First-principles data

With SevenNet-l3i5 (machine-learned potential), we obtain for iron palladium (P6_3/mmc, No. 194) (+2% equibiaxial strain in (0001)) an atomic volume of 14 Å3/atom. Calculations on Sc3InGaN5 (Cm, No. 8) (-1.2% equibiaxial strain in (001)) with PET-OMat-S (machine-learned potential) yield a strain energy per atom of 3.551 meV per atom and an avg. in-plane stress (+ = tension) of -4.137 GPa. With DFT (PBE), we obtain for Na3Co4Ge4 (I-43m) a formation energy of -0.2 eV atom⁻¹. With DFT (PBEsol), we obtain for La4O3S3 (P2/m) (at 6 GPa) an average electron effective mass of 0.83 m_e. With revTPSS, we obtain for Ba2FeNbO6 (P4/mmm) (+1.5% biaxial strain in the (001) plane) (remark: not the ground state) a net magnetization of 0.4 Bohr magnetons per atom. With PBE0, we obtain for SrAl2SnO6 (R32, No. 155) (at 12 GPa) a calculated minimum direct energy gap of 3.084 eV. Calculations on YLuAl2O6 (P-3m1) (-1.6% biaxial strain in the (0001) plane) with HSE06@PBE yield a calculated bandgap energy of 5.5 eV. With DFT (PBEsol), we obtain for a sheet of Bi2InSbSe6 (remark: doubtful) an ionization energy of 5.8 eV.